Calculated properties

| Crystal | Space group | System | Theory | Result |
|---|---|---|---|---|
| NbPd4 | I4/m | -1% biaxial strain in the (001) plane | PBEsol | D(E) averaged from about 0.2 eV below to about 0.2 eV above EF 0.800 states/eV per atom; energy relative to the unstrained structure 2.220 meV per atom; mean in-plane stress (negative in compression) -2.325 GPa |
| orthorhombic TiRu2IrAl2 | Cmmm | - | PBEsol | D(E) averaged from about 0.2 eV below to about 0.2 eV above EF 0.377 states/eV per atom; isotropic shear modulus μ (Hill approximation) 122.6 GPa; Young's modulus (Voigt–Reuss–Hill average) 313.2 GPa; directionally averaged bare plasma frequency 4.634 eV; bulk resistivity × MFP, directional mean 13.96 10⁻¹⁶ Ω m²; VRH Poisson's ratio 0.277 |